Compound  Space group  System  Theory  Remark  Vertical photoionization energy (electron release from charge -1) [eV]
monoclinic HfO2  P21/c  C on O's site, on the O site with 4 Hf neighbours at a mean 2.20 Å, net spin 0 μB at charge 0 and 1 μB at charge -1  DFT-HSE06  one charge is never the lowest (negative U); a lower electronic state was found; such energies were too low in their lab check  4.82